Computed values

InAlO₃ (R3c) was studied in r2SCAN+D3(BJ)-ATM (remark: doubtful: it includes the strain energy of another functional's geometry), where its formation energy from the elements equals -2.56 eV per atom. Zn₄Sb₃PI₄ (Cm) was studied in rev-vdW-DF2, where its formation energy from the elements equals -0.44 eV per atom.